First-principles data

Mg2PtO4 (Imma) by r²SCAN+rVV10 => volume per atom 10.9 A^3/atom
monoclinic SrAs2P (C2/m, no. 12) by r²SCAN => volume per atom 24.5 A^3/atom
Hf2Zn (I4/mmm), (102) surface by r²SCAN+rVV10 => electron work function 4.21 eV
tetragonal AgInSnS4 (P4122, no. 91) by r²SCAN => shear modulus G 24 GPa, elastic modulus (E) 65 GPa
InSnO3 (P-31m), temperature: 300, mass of: Sn, mass: 28.1 by Boltzmann equation in r²SCAN, with Sn's mass set to 28.1 => share of κ_lat due to interband phonon tunnelling at 300 K (r2SCAN, Boltzmann equation, mass substitution on one element) 1.32 %, r2SCAN BTE 4ph share of heat-carrying phonon scattering at T = 300 K with mass substitution on one element 5.2 %, phonon mean free path at 50% cumulative lattice thermal conductivity at 300 K (BTE, r2SCAN, one element's mass changed) 229.6 nm, lattice thermal conductivity along the a axis at 300 K from the Boltzmann transport equation in r2SCAN with the atomic mass of one element changed 24.22 W m⁻¹ K⁻¹, phonon thermal conductivity along the b axis at T = 300 K from r²SCAN Boltzmann transport calculations with the mass of one atomic species modified 24.22 W m⁻¹ K⁻¹, c-axis lattice thermal conductivity at 300 K from the Boltzmann transport equation in r2SCAN with the atomic mass of one element altered 9.91 W m⁻¹ K⁻¹
tetragonal CuCd2GaTe4 (I-42m, no. 121) by r²SCAN+rVV10 => density 5.90 g/cc, decomposition energy (negative if stable) 24 meV per atom, cohesion energy 2.87 eV per atom
FeSi-type OsSi by HSE06 with spin-orbit coupling where it matters, over all directions => electron band mass 1.48 m0
O3-NaScO2 by r²SCAN => highest principal lattice thermal conductivity (LTC) at 300 K from an r2SCAN phonon BTE calculation 15.40 W m⁻¹ K⁻¹
monoclinic BiScO3 by r²SCAN => bulk modulus 98 GPa
monoclinic InGaAl2O6 (C2/c, no. 15) by a model fitted to full electron-phonon transport (PBEsol, on bands fitted to HSE06's) (remark: not converged) => p-type PF_max (averaged over directions, model fitted to full electron-phonon matrix elements) 2.0 μW/(cm K²)
cubic BaO2 (Pa-3, no. 205) by r²SCAN => r2SCAN high-frequency relative permittivity 3.25
rhombohedral SrBON (R-3c, no. 167) by r²SCAN (remark: without LO-TO splitting) => maximum zone-center phonon frequency (no LO-TO splitting) 1303 cm^-1
Cd3TeSe2 (P3m1), (11-20) surface by r²SCAN+rVV10 => surface energy 0.37 J m-2
wurtzite CdS by derived from AMSET without the carriers' screening of phonons (r²SCAN's bands fitted to HSE06's, with spin-orbit coupling), and from the phonons' Boltzmann equation (r²SCAN) => p-type zT_max at 600 K with κ_lat extrapolated from 300 K 0.122
monoclinic Tl2Mn3F8 (C2/m, no. 12), (100)-oriented surface by r²SCAN+U => ionization potential 4.87 eV
orthorhombic La4Ga6O15 (Ima2, no. 46) by r²SCAN => bulk modulus 130 GPa
monoclinic GaAl2As3 (Cc, no. 9) by Boltzmann equation in r²SCAN => lattice thermal conductivity anisotropy ratio κ_max/κ_min at 300 K (BTE, r2SCAN) 1.13, lattice thermal conductivity along the least conductive direction at 300 K (BTE, r2SCAN) 37.68 W m⁻¹ K⁻¹, mean relative phonon linewidth at 300 K (BTE, r2SCAN) 0.33 %, mean κ_lat at T = 300 K obtained by solving the phonon Boltzmann equation with r2SCAN force constants 40.77 W m⁻¹ K⁻¹, direction-averaged κ_L (r2SCAN, 300 K, 20 nm grains) 4.98 W m⁻¹ K⁻¹
Ag4HgGe2S7 (Cc) by r²SCANh, of the electrons alone, at long wavelengths => birefringence 0.107, index of refraction (n) 2.543
rhombohedral InSbTe3 (R3m, no. 160) by a fit to the RPA's screening (on r²SCAN's bands) => range-separation parameter μ 1.13 Å⁻¹
tetragonal CuMg2AlTe4 (I-42m, no. 121) by r²SCAN => density 4.42 g/cc, decomposition energy (negative if stable) 25 meV per atom, cohesion energy 3.22 eV per atom
VSbO4 (I41/amd) by r²SCAN+rVV10 => volume per atom 13.4 A^3/atom
monoclinic ZnBe2Te3 (Cc, no. 9) by Boltzmann equation in r²SCAN+rVV10 => coherence fraction κ_C/(κ_P + κ_C) at 300 K from r2SCAN BTE calculations 0.55 %, lattice thermal conductivity anisotropy ratio κ_max/κ_min at 300 K (BTE, r2SCAN) 1.17, lattice thermal conductivity along the least conductive direction at 300 K (BTE, r2SCAN) 16.70 W m⁻¹ K⁻¹, mean relative phonon linewidth at 300 K (BTE, r2SCAN) 0.49 %, mean phonon thermal conductivity κ_ph at 300 K calculated using r2SCAN with van der Waals corrections 18.23 W m⁻¹ K⁻¹
tetragonal SrZn2BeO4 (I-42m, no. 121) by DD-r²SCANH with spin-orbit coupling => calculated E_gap 4.70 eV
rhombohedral Hg4SeS3 (R3m, no. 160) by r²SCAN => formation energy per atom -0.22 eV per atom
orthorhombic ZrRh (Cmcm, no. 63) by isotropic Eliashberg theory in r²SCAN => r2SCAN superconducting transition temperature from isotropic Eliashberg theory including any spin-orbit correction 1.5 K
orthorhombic TaNiAl (Amm2, no. 38), (010)-oriented surface by r²SCAN => electron work function 4.53 eV
wurtzite-derived ZnSiN2 by r²SCAN with independent particles and HSE06's gap => Abbe no. 42.5, spread in the absorption edge across light polarizations 0.10 eV, ion-clamped dielectric constant within the independent-particle approximation (IPA) 4.42, photovoltaic efficiency limit for an absorber thickness of 500 nm 0.0 %, abs. coeff. (589 nm) 0.00 per μm
hexagonal Ba3SrNb2O9 (P63/m, no. 176) by r²SCAN => density 5.56 g/cc, decomposition energy (negative if stable) -28 meV per atom, cohesion energy 6.27 eV per atom
monoclinic CdAl4Sb4S (Cm, no. 8) by HSE => net spin moment 0.00 Bohr magnetons per atom
monoclinic In2Ge2O7 by HSE => calculated minimum direct band gap 3.89 eV, bandgap calculated with spin–orbit coupling (SOC) 3.90 eV, density 5.67 g/cc, decomposition energy (negative if stable) -27 meV per atom [measured: band gap 4.43 eV]
monoclinic Rb2InGe4As7 (Cm, no. 8) by Boltzmann equation in r²SCAN => coherence fraction κ_C/(κ_P + κ_C) at 300 K from r2SCAN BTE calculations 5.00 %, mean relative phonon linewidth at 300 K (BTE, r2SCAN) 1.50 %
Co2B (I4/mcm) by r²SCAN+DMFT at 600 K with a fixed double counting, paramagnetic, with an assumed rate for phonons (remark: with mostly assumed scattering) => ρ(T = 600 K) calculated within DMFT 54 micro-ohm cm